crystal & symmetry & system & method & remark & result & lab value \\
\hline
TiNb$_7$ & I4/mmm, #139 & (100) surface, 6.9-Å-thick slab & HSEsol & - & calculated energy gap 0.00 eV & bulk Nb0.875Ti0.125 (alloy, Im-3m): band gap = 0 eV (a metal, no gap) \\
TlCdInBr$_6$ & - & thin film exposing the (11$\bar{2}$0) face, with a thickness of about 10 Å & HISS+SOC & - & VBM depth below vacuum 7.83 eV & - \\
Cd$_2$ZnSSe$_2$ & Cmc2$_1$, #36 & - & DFT-HSE06 & - & cell length a 12.60 Å; cell length b 7.225 Å; cell length c 6.765 Å; ρ 5.180 g/cm³; mean nearest-neighbour (NN) spacing 2.462 Å; minimum distance between any two atoms 2.356 Å & - \\
FrPbBi & Imm2, #44 & - & PET-MAD-S 1.6 (machine-learned potential) & doubtful: it relaxed to a cell whose proportions differ from the given one's by over 8% & Hill-averaged shear modulus G$_H$ 5.72 GPa; E$_{Hill}$ 14.82 GPa; Poisson's ratio (Hill) 0.294; longitudinal acoustic velocity (polycrystalline average) 1.569 km s⁻¹; isotropic aggregate V$_S$ 0.847 km s⁻¹; Debye temperature (elastic) 79.52 K & - \\
NiPd$_2$Sn$_4$ & P1, #1 & - & DFT-HSE06 & doubtful: it includes the strain energy of another functional's geometry & alloy formation enthalpy from the C2/m parent compounds Ni$_3$Sn$_4$ and Pd$_3$Sn$_4$ 12.65 meV per atom & - \\
CaIr$_2$GaSi & - & thin film exposing the (100) face, slab thickness of about 8 Å, surface indexed in the ordered cell & DFT-PBEsol & - & cell length a 4.100 Å; cell length b 10.13 Å; mean nearest-neighbour (NN) spacing 2.511 Å; thickness between the outermost atoms 6.283 Å & - \\
CoPdNi & C2/m, #12 & (100) surface, 10.6-Å-thick slab & HISS & - & magnetic moment 1.15 μB/atom & - \\
InSbSe$_2$ & R$\bar{3}$m, #166 & (10$\bar{1}$0) surface, 7.2-Å-thick slab & DFT-PBEsol & - & VBM depth below vacuum 4.71 eV & - \\
La$_2$Ir$_3$NiP$_4$ & P$\bar{4}$m2, #115 & V$_\text{La}^{×}$, 40-atom simulation cell & DFT-r2SCAN & - & density of states within about 0.4 eV of the Fermi energy 0.496 states/eV per atom & - \\
In3Se4 & R-3m & Ir substituting for In (6-fold site), 1 in 12 & MS0 & - & density of states within about 0.4 eV of the Fermi energy 0.218 states/eV per atom & - \\
FeRhPd & P4/nmm, #129 & (100) surface, 5.4-Å-thick slab & DFT (LDA) & - & density of states within about 0.2 eV of the Fermi energy 1.308 states/eV per atom; spin polarization ratio near the Fermi energy -7.61 %; largest on-site spin moment 3.148 μ_B & - \\
anatase titania & I4$_1$/amd, #141 & (110) surface, 6.7-Å-thick slab & MACE-MPA-0 (machine-learned potential) & - & surface energy per unit area 1.17 J/m² & TiO2 (anatase, I41/amd): mean surface energy = 0.7 J/m² \\
Fe$_4$Pt$_5$ & I4/mmm, #139 & (110) surface, 11.4-Å-thick slab & DFT-r2SCAN & - & density of states within about 0.2 eV of the Fermi energy 0.754 states/eV per atom; spin polarization ratio near the Fermi energy -46.55 %; largest on-site spin moment 3.457 μ_B & - \\
K$_2$MgCoH$_6$ & P$\bar{3}$m1, #164 & (11$\bar{2}$0) surface, 5.7-Å-thick slab & DFT (LDA) & - & work function φ 2.59 eV & - \\
CoTi2S4 & C2/m & (001) surface, 15.3 Å film & r2SCAN+rVV10 & - & work function φ 5.12 eV & - \\
2H-gallium(II) sulfide & - & - & HSE06+D3(BJ) & - & calculated width of the largest electronic gap close to E$_F$ 2.393 eV; calculated energy gap between occupied and unoccupied states 2.393 eV & band gap = 2.4 eV (approximate) \\
MgHg$_2$Se$_3$ & Imm2, #44 & (100) surface, 10.8-Å-thick slab & DFT-PBEsol & - & EA 4.63 eV & - \\
AuBi$_2$Te & R$\bar{3}$m, #166 & (11$\bar{2}$0) surface, 8.3-Å-thick slab & DFT-r2SCAN & - & mean nearest-neighbour (NN) spacing 2.896 Å; film thickness t from the outermost nuclear positions 6.598 Å; minimum distance between any two atoms 2.821 Å & - \\
MgCd$_5$Y$_8$Ag$_2$ & I4/mmm, #139 & - & PET-MAD-S 1.6 (machine-learned potential) & - & ΔH$_f$ -0.35 eV per atom & - \\
HfZrSbAs & P$\bar{3}$m1, #164 & (11$\bar{2}$0) surface, 3.9-Å-thick slab & DFT-HSE06 & doubtful: it includes the strain energy of another functional's geometry & surface energy per unit area 1.04 J/m² & - \\
Pb$_2$SSe & P4/nmm, #129 & (001) surface, 12.3-Å-thick slab & DFT-HSE06 & - & mean nearest-neighbour (NN) spacing 2.780 Å; film thickness t from the outermost nuclear positions 8.929 Å; minimum distance between any two atoms 2.720 Å & - \\
Ag$_2$CuAl$_2$ & R$\bar{3}$m, #166 & (10$\bar{1}$1) surface, 4.9-Å-thick slab & DFT-PBEsol & - & calculated energy gap 0.00 eV & - \\
TiCu2Al & P2/m & - & DFT-r2SCAN & - & cell length a 4.688 Å; cell length b 2.607 Å; cell length c 4.944 Å & - \\
CrPdAs & Pnma, #62 & (001) surface, 3.8-Å-thick slab & DFT-r2SCAN & - & density of states within about 0.2 eV of the Fermi energy 0.752 states/eV per atom; spin polarization ratio near the Fermi energy 17.92 %; largest on-site spin moment 3.736 μ_B & - \\
Mg$_2$HgZnSe$_3$S & Cm, #8 & - & DFT-HSE06 & - & cell volume per atom 25.3 Å^3/atom & - \\
Sc$_2$InN$_3$ & C2/c, #15 & - & DFT-r2SCAN & - & calculated energy gap 1.76 eV & - \\
YSI & - & Se$_\text{S}$ in a sheet, on 1 of 12 sublattice sites & DFT-HSE06 & - & VBM depth below vacuum 7.28 eV & - \\
Lu$_3$NiGa$_2$InGe$_2$ & Amm2, #38 & - & DFT-r2SCAN & - & cell volume per atom 19.1 Å^3/atom & - \\
SrRuAgP & P4/nmm, #129 & (100) surface, 4.0-Å-thick slab & DFT-r2SCAN & - & surface energy per unit area 1.18 J/m² & - \\
Hf$_2$IrNi$_3$Si$_4$ & P$\bar{4}$m2, #115 & Co$_\text{Ni}$ (8-fold site), on 1 of 12 sublattice sites & DFT-PBEsol & - & density of states within about 0.4 eV of the Fermi energy 0.332 states/eV per atom & - \\
Ti4CoAl3 & Cm & Pt substituting for Co, 1 in 5 & DFT (LDA) & - & density of states within about 0.4 eV of the Fermi energy 0.976 states/eV per atom & - \\
Ga$_2$Si$_2$O$_7$ & C2/m, #12 & Pb$_\text{Ga}$, on 1 of 8 sublattice sites & DFT-HSE06 & - & calculated width of the largest electronic gap close to E$_F$ 2.843 eV; calculated energy gap between occupied and unoccupied states 1.127 eV; total magnetic moment per cell 1 μ_B; largest on-site spin moment 0.227 μ_B & - \\